Simulation summary

According to PBE+D3, tetragonal HfAu2 [I4/mmm] has a volume of 18 Å³/atom.